Calculated properties

FeO<sub>3</sub>Sr<sub>2</sub> [Immm] by r2SCAN+U+rVV10 => calculated least direct gap 2.04 eV